DFT results

[r²SCAN] Y3ZrFe8 (R3m): saturation magnetic polarisation Js = 0.84 T, degree of spin polarisation at the Fermi energy = -54 %
[r²SCAN] BaIrTeO6 (P312): saturation magnetic polarisation Js = 0.083 T